V3Re4 in R-3, no. 148
functional: PET-OMAD-S (machine-learned potential)
remark: without LO-TO splitting
highest zone-center phonon frequency: 297 cm-1

YMgAsO in P4/nmm, no. 129
functional: HSE
volume: 18.3 Å³/atom

MgLi2SiTe4 in I-42m, no. 121
functional: TASK
mean electron effective mass: 0.50 m_e

Cr3Si-type Nb3Si
functional: GGA-PBEsol
density of states within about 0.2 eV of the Fermi level: 1.308 states/eV per atom